Simulation summary

With LDA, we obtain for AsBiTe4Tl2 (P2/m, monoclinic) a volume of 30.8 Å³/atom.